DFT results

## Cl/GaAs(110) at a coverage of 1.5 atoms/nm² on the initially bare surface, recoil ejection of GaCl from the surface, kick along the outward normal to the group GaCl as a whole, which has 3 Ga-As bonds to the surface and whose Ga lies 1.79 Å below the highest atom, 1.35 nm² cell at 0 K, one trajectory after a recoil of 5.022 eV
r2SCAN molecular dynamics results
force pulling the GaCl fragment back toward the surface at 292.51 fs: 0.13 eV/Å